Simulation summary

HSE06 hybrid DFT predicts that a regular Hf atom (as a self-trapping site) near the interface of HfO2/SiO2 on Si(001) (model 2) (0.5 Å into the amorphous SiO2 from interface 2, the first interface of SiO2 with HfO2, at a site bonded to 5 O) (remark: one site in one model) has a net magnetic moment (spin only) in charge state 0 of 0.00 Bohr magnetons. HSE06 hybrid DFT predicts that the SiO2/4H-SiC(11-20) interface with one nearby C atom replaced by Si (4-fold Si-coordinated site in 4H-SiC, 3.8 Å away from interface 1) (remark: one site in one model) has a net magnetic moment (spin only) in charge state 0 of 0.00 Bohr magnetons, a shortest bond length of the Si atom, to Si, charge state 0 of 2.147 Å and an intrinsic atomic orbital (IAO) partial charge of Si in charge state 0 of -0.27 e. HSE06 hybrid DFT gives N on O's site with added H near the interface of amorphous Al2O3 on amorphous InGaZnO4 (0.2 Å into the amorphous InGaZnO4 from interface 1) (remark: one site in one model; the passivant doesn't stay bonded at the defect; its depth differs with its charge) a net magnetic moment (spin only) in charge state +4 of 0.00 Bohr magnetons. HSE06 hybrid DFT predicts that a Ga dangling bond (backed by three N) with Ge in place of the Ga near the interface of Si3N4 on the polar faces of GaN (0.6 Å into the GaN from interface 1, the Ga face, (0001), of GaN against Si3N4) (remark: one site in one model) has a net magnetic moment (spin only) in charge state 0 of 0.00 Bohr magnetons, a nearest-neighbour distance of the Ge atom (Ge–N), q = 0 of 1.997 Å and an intrinsic atomic orbital (IAO) partial charge of Ge in charge state 0 of 0.62 e.